Calculations on the (20-1) Tl2Cu2Hf3Se8 surface in No. 12 with r2SCAN+rVV10 yield an E_vac − E_VBM of 4.32 eV.

With r2SCAN+rVV10, we obtain for CuGa3(NO2)4(NO3)16 in No. 5 a bulk modulus B_0 of 20 GPa.

Calculations on Ba5Cd2Sb4O2 in No. 12 with r2SCAN+rVV10 yield a magnetic moment per atom of 0.00 Bohr magnetons per atom.

With r2SCAN, we obtain for the (111) B2 LuAu surface in No. 221 a work function of 3.19 eV.